Simulation summary

Formula & Space group & Functional & Result \\
\hline
PdAg2O2 & Immm & HSEsol & formation energy per atom -0.24 eV/atom \\
ilmenite ferrous titanate & R-3 & LDA & rigidity modulus μ of the isotropic aggregate 75.6 GPa; isotropic modulus of elasticity E 204 GPa; isotropic Poisson's ratio 0.348; elastic stiffness coefficient c11 355 GPa; elastic stiffness coefficient c12 192 GPa; elastic stiffness coefficient c13 158 GPa \\